First-principles data

We ran r2SCAN+rVV10 on cubic BaPb3Cl8 [Pm-3m] and found that its magnetic moment per atom is 0.00 μB/atom.
When orthorhombic Cd4AsSe2Cl [Pmn21] is calculated with r2SCAN meta-GGA, the magnetic moment per atom is 0.00 μB/atom.